Simulation summary

[r2SCAN+rVV10] alpha-Al2O3(0001) bearing 5.1 terminal OH/nm² and 5.1 bridging OH/nm², etch step *Al + *OH + HI(g) → *Al-I + H2O(g) (HI turning OH into H2O), supercell cross-section 1.37 nm²: change in the cell's outward dipole (after the step, with any gaseous product gone, from the surface before the step) = -0.17 e Å
[r2SCAN+rVV10] silicon (100) surface in the 2×1 reconstruction with one fluorine atom at each end of every dimer, etch step (*O)(*Si)(*SiF)SiF + F2(g) → (*O)(*SiF)SiF2 + *SiF (F2 breaking the Si-Si back bond; O inserted in one of its back bonds), supercell cross-section 1.18 nm²: change in the cell's outward dipole (after the step, with any gaseous product gone, from the surface before the step) = 0.02 e Å
[r2SCAN+rVV10] α-cristobalite SiO2(101) with 4.9 single silanols per nm², reaction O-AlBr2* + H2O → O-AlBr(OH)* + HBr (co-reactant's ligand exchange; following O-H* + AlBr3 → O-AlBr2* + HBr; the grafted Al is bonded to one O and one OH of the surface), 1.63 nm² cell: change in the cell's outward dipole (after the step, with any gaseous product gone, from the surface before the step) = -0.01 e Å
[r2SCAN+rVV10] β-Si3N4(0001) with 6.0 NH2 and 6.0 NH per nm², reaction N-H* + AlMe2Cl → N-AlMe2* + HCl (first ligand exchange), 1.50 nm² cell: change in the cell's outward dipole (after the step, with any gaseous product gone, from the surface before the step) = -0.50 e Å
[r2SCAN+rVV10] Ge(111), with one H on each top Ge atom, etch step (*Ge)GeF3 + HCl(g) → *GeH + GeClF3(g) (HCl breaking the last Ge-Ge back bond; once the site has reacted with 2 HF), 1.25 nm² cell (remark: may include the relief of strain in an etched pit): change in the cell's outward dipole (after the step, with any gaseous product gone, from the surface before the step) = 0.51 e Å
[r2SCAN+rVV10] (100) surface of Si0.5Ge0.5 in the 2×1 reconstruction with one H at each end of every dimer, etch step (*Ge)(*Si)GeF2 + HF(g) → (*Ge)GeF3 + *SiH (HF breaking the Ge-Si back bond; once the site has reacted with 1 HF), at the Ge that loses its 2.39 Å bond, starting from F at 1.75 and 1.77 Å, Si at 2.39 Å and Ge at 2.43 Å, 1.22 nm² surface cell (remark: one random arrangement of the alloy): change in the cell's outward dipole (at the transition state, from the surface before the step) = -0.13 e Å, Hirshfeld charge of the reacting Si atom (at the transition state) = -0.02 e, Hirshfeld charge of the reacting Ge atom (at the transition state) = 0.42 e, Hirshfeld charge of the reacting F atom (at the transition state) = -0.14 e, Hirshfeld charge of the reacting H atom (at the transition state) = 0.04 e, change in the cell's outward dipole (with the products adsorbed, from the surface before the step) = -0.13 e Å